Computed values

| Compound | Space group | Method | Result |
|---|---|---|---|
| CaFeV(P2O7)2 | P1 | r2SCAN+U | effective density of states in the valence band at 300 K 7.3e+20 cm^-3; splitting between the top valence band and the next same-spin band 0.08 eV; separation of the valence-band edges of the two spin channels 1.34 eV |
| UICl2 | Cmcm | r2SCAN+rVV10 | effective density of states in the valence band at 300 K 2.3e+20 cm^-3; splitting between the top valence band and the next same-spin band 0.00 eV; separation of the valence-band edges of the two spin channels 1.82 eV |
| CrTiO4 | P2/c | r2SCAN+U | effective density of states in the valence band at 300 K 8.7e+19 cm^-3; splitting between the top valence band and the next same-spin band 0.17 eV; separation of the valence-band edges of the two spin channels 0.90 eV |
| LaIrSbO6 | P312 | DFT (r2SCAN) | effective density of states in the valence band at 300 K 1.3e+20 cm^-3; splitting between the top valence band and the next same-spin band 0.26 eV; separation of the valence-band edges of the two spin channels 0.23 eV |
| Mo4O11 | Cc | r2SCAN+U | effective density of states in the valence band at 300 K 1.9e+20 cm^-3; splitting between the top valence band and the next same-spin band 0.00 eV; separation of the valence-band edges of the two spin channels 0.02 eV |
| NaCaNpBr6 | P-31c | r2SCAN+rVV10 | effective density of states in the valence band at 300 K 1.1e+21 cm^-3; splitting between the top valence band and the next same-spin band 0.00 eV; separation of the valence-band edges of the two spin channels 1.81 eV |
| RbZnPuSe3 | Cmcm | r2SCAN+rVV10 | effective density of states in the valence band at 300 K 4.4e+19 cm^-3; splitting between the top valence band and the next same-spin band 0.10 eV; separation of the valence-band edges of the two spin channels 1.28 eV |
| Eu2Zn(BO3)2 | C2/m | DFT (r2SCAN) | effective density of states in the valence band at 300 K 1.1e+21 cm^-3; splitting between the top valence band and the next same-spin band 0.00 eV |
| CoTcO4Cl | P-1 | r2SCAN+U+rVV10 | effective density of states in the valence band at 300 K 3.3e+20 cm^-3; splitting between the top valence band and the next same-spin band 0.47 eV; separation of the valence-band edges of the two spin channels 0.24 eV |
| Rb3ScU2Se6 | C2/m | r2SCAN+rVV10 | effective density of states in the valence band at 300 K 3.5e+20 cm^-3; splitting between the top valence band and the next same-spin band 0.00 eV; separation of the valence-band edges of the two spin channels 2.11 eV |
| GdScCCl2 | P3m1 | r2SCAN+rVV10 | effective density of states in the valence band at 300 K 1.2e+20 cm^-3; splitting between the top valence band and the next same-spin band 0.00 eV; separation of the valence-band edges of the two spin channels 0.19 eV |
| Ce5C2Cl9 | P-1 | r2SCAN+U | effective density of states in the valence band at 300 K 9e+20 cm^-3; splitting between the top valence band and the next same-spin band 0.00 eV; separation of the valence-band edges of the two spin channels 0.01 eV |